{"formula": "monoclinic Ca2La2InSnGe4", "sg": "P2/m", "xc": "HSE06", "calculated bandgap energy [eV]": 0.0}